{"formula": "SnSi3Ge4", "sg": "#215", "case": "neutral silicon self-interstitial (Si_i), relative to the pure elements, supercell of 32 atoms", "xc": "optB88-vdW", "remark": "doubtful: it includes the strain energy of another functional's geometry", "formation enthalpy [eV]": 4.32}
{"formula": "TaNbCN", "sg": "#156", "case": "neutral carbon monovacancy (V_C) (next to 6 Ta), relative to the pure elements, supercell of 32 atoms", "xc": "PET-OMAD-S (machine-learned potential)", "formation enthalpy [eV]": 1.42}
{"formula": "KLi2PS4", "sg": "#121", "case": "neutral sulfur-on-phosphorus antisite defect (S_P), relative to the pure elements, supercell of 32 atoms", "xc": "DFT-PBE", "formation enthalpy [eV]": 3.48}
{"formula": "hexagonal tantalum heminitride", "sg": "#162", "case": "neutral nitrogen monovacancy (V_N) (site 1 of 2), 27-atom simulation cell, Ta-rich chemical potentials", "xc": "DFT-PBE", "formation enthalpy [eV]": 0.32}
{"formula": "c-elemental silicon", "case": "neutral vacancy (V_Si), relative to the pure elements, supercell of 32 atoms", "experiment": "Si (Fd-3m): vacancy formation energy 3.6 eV (error 0.2 eV)", "xc": "SevenNet-l3i5 (machine-learned potential)", "formation enthalpy [eV]": 2.21}
{"formula": "SnGe2", "sg": "#156", "case": "neutral tin monovacancy (V_Sn) (site 2 of 2), 24-atom simulation cell, Ge-rich chemical potentials", "xc": "DFT-PBE", "remark": "doubtful: it includes the strain energy of another functional's geometry", "formation enthalpy [eV]": 1.50}
{"formula": "tungsten(IV) sulfide (WS2)", "case": "neutral sulfur monovacancy (V_S) in a sheet, 36-atom simulation cell, W-rich chemical potentials", "xc": "DFT-PBEsol", "remark": "doubtful: it includes the strain energy of another functional's geometry", "formation enthalpy [eV]": 1.94}
{"formula": "HfPtSi", "sg": "F-43m", "case": "neutral Pt vacancy, 24-atom cell, from the pure elements", "xc": "DFT-PBE", "remark": "doubtful", "formation enthalpy [eV]": 3.06}
{"formula": "Cu2TlTe2", "sg": "#139", "case": "neutral thallium monovacancy (V_Tl), relative to the pure elements, supercell of 25 atoms", "xc": "SevenNet-0 (machine-learned potential)", "formation enthalpy [eV]": 0.50}
{"formula": "Co3NiSi8", "sg": "#65", "case": "neutral silicon self-interstitial (Si_i), relative to the pure elements, supercell of 24 atoms", "xc": "DFT-PBE", "remark": "doubtful: it includes the strain energy of another functional's geometry", "formation enthalpy [eV]": 3.61}
{"formula": "HfTiZr2O8", "sg": "#21", "case": "neutral oxygen monovacancy (V_O) (next to 1 Ti and 2 Zr), relative to the pure elements, supercell of 36 atoms", "xc": "SevenNet-l3i5 (machine-learned potential)", "formation enthalpy [eV]": 5.61}
{"formula": "rutile tin(IV) oxide", "sg": "#136", "case": "neutral oxygen self-interstitial (O_i), 24-atom simulation cell, Sn-rich chemical potentials", "xc": "DFT-PBEsol", "formation enthalpy [eV]": 4.90}
{"formula": "WMoS2Se2", "sg": "#187", "case": "neutral selenium self-interstitial (Se_i), relative to the pure elements, supercell of 24 atoms", "xc": "PET-OMat-S+D3(BJ) (machine-learned potential)", "formation enthalpy [eV]": 3.37}
{"formula": "YSc4N5", "sg": "#139", "case": "neutral nitrogen monovacancy (V_N) (next to 5 Sc and 1 Y), relative to the pure elements, supercell of 50 atoms", "xc": "MACE-MPA-0 (machine-learned potential)", "formation enthalpy [eV]": 2.90}
{"formula": "Cu2InAlO4", "sg": "R-3m", "case": "neutral Al-on-In antisite, 32-atom cell, from the pure elements", "xc": "SCAN", "remark": "doubtful: it includes the strain energy of another functional's geometry", "formation enthalpy [eV]": -4.28}
{"formula": "NaCuAs", "sg": "#194", "case": "neutral arsenic monovacancy (V_As), relative to the pure elements, supercell of 24 atoms", "xc": "DFT-PBE", "formation enthalpy [eV]": 1.53}
{"formula": "WMoP2Cl2", "sg": "#156", "case": "neutral phosphorus monovacancy (V_P) (next to 3 Mo), relative to the pure elements, supercell of 24 atoms", "xc": "DFT (LDA)", "remark": "doubtful: it includes the strain energy of another functional's geometry", "formation enthalpy [eV]": 2.55}
{"formula": "TaRuSb", "sg": "F-43m", "case": "neutral Ta-on-Sb antisite, 24-atom cell, from the pure elements", "xc": "DFT-PBE", "remark": "doubtful: it includes the strain energy of another functional's geometry", "formation enthalpy [eV]": 2.01}
{"formula": "2H-tungsten(IV) selenide", "case": "neutral hydrogen at an interstitial site (H_i), 24-atom simulation cell, W-rich chemical potentials", "xc": "SevenNet-0+D3(BJ) (machine-learned potential)", "formation enthalpy [eV]": 0.96}
{"formula": "germanium-I", "case": "neutral vacancy (V_Ge), relative to the pure elements, supercell of 32 atoms", "experiment": "Ge (Fd-3m): vacancy formation energy 2 eV (quenching)", "xc": "DFT-PBE", "remark": "doubtful", "formation enthalpy [eV]": 2.60}
{"formula": "Cd6SSe3Te2", "sg": "#156", "case": "neutral tellurium monovacancy (V_Te) (site 1 of 2), relative to the pure elements, supercell of 36 atoms", "xc": "DFT (LDA)", "remark": "doubtful: it includes the strain energy of another functional's geometry", "formation enthalpy [eV]": 2.93}
{"formula": "wurtzite aluminium arsenide", "sg": "#186", "case": "neutral arsenic self-interstitial (As_i), 48-atom simulation cell, As-rich chemical potentials", "xc": "PBE+D3", "remark": "doubtful: it includes the strain energy of another functional's geometry", "formation enthalpy [eV]": 2.73}
{"formula": "Al2O3", "sg": "R-3", "case": "neutral Al vacancy (site 2 of 3), 40-atom cell, O-rich", "xc": "MACE-MPA-0 (machine-learned potential)", "formation enthalpy [eV]": 4.17}
{"formula": "HfZrN2", "sg": "P-1", "case": "neutral N vacancy (next to 2 Hf and 4 Zr), 32-atom cell, from the pure elements", "xc": "rev-vdW-DF2", "remark": "doubtful: it includes the strain energy of another functional's geometry", "formation enthalpy [eV]": 3.72}